DFT results

formula	theory	energy barrier for the surface reaction from the adsorbed initial state [eV]
surface step BHOC(CH<sub>3</sub>)(CHC(CH<sub>3</sub>)(O))* → BOC(CH<sub>3</sub>)(CHC(CH<sub>3</sub>)(O))* + H* on the Rh(111) surface	RPBE//rev-vdW-DF2	0.01